compound & space group & case & method & remark & result \\
\hline
monoclinic HfO$_2$ & - & substitutional Nb impurity at the Hf site next to N in an interstitial position (Nb$_\text{Hf}$–N$_\text{i}$), charge +1, spin 1/2, about C1 symmetry, nucleus: Nb with 7 O at 1.98 to 2.29 Å and 1 N at 2.09 Å, part of the defect, 2.09 Å from the atom with the most spin & HSE06 & transition-metal guests' couplings missed their lab check; this charge is never the stable one & principal component of A(⁹³Nb) with the smallest absolute value -21.0 MHz; ⁹³Nb HFC principal value (middle in magnitude) -26.5 MHz; ⁹³Nb HFC principal value (largest in magnitude) -30.1 MHz; core-polarization contribution to the ⁹³Nb isotropic hyperfine coupling constant 1.42 MHz \\
SiO$_2$(101) (α-cristobalite, 4.9 single silanols/nm²) & - & reaction O-BH2* + H2O → O-BH(OH)* + H2 (co-reactant's ligand exchange; following O-H* + BH3 → O-BH2* + H2; the grafted B is bonded to one O of the surface), cell area 1.63 nm² & transition-state theory on HSE06-D3(BJ)//r2SCAN+rVV10 with a CCSD(T) cluster correction & r2SCAN+rVV10 missed its lab check on barriers & base-10 logarithm of the forward reaction rate constant (s⁻¹) from the adsorbed complex at 300 °C 4.3; base-10 logarithm of the forward reaction rate constant (s⁻¹) from the adsorbed complex at 400 °C 5.5 \\
alpha-Al$_2$O$_3$ & R$\bar{3}$c & substitutional Sc impurity at the Al site (Sc$_\text{Al}$), most stable geometry for each charge state & HSE06 & not checked against measurements & minimum principal component of the elastic dipole tensor for q = 0 (positive = expansive) 10.6 eV; intermediate principal elastic dipole component, charge 0 (sign convention: positive = expansive) 13.5 eV; largest principal value of the elastic dipole tensor in charge state 0 (positive for lattice expansion) 13.5 eV \\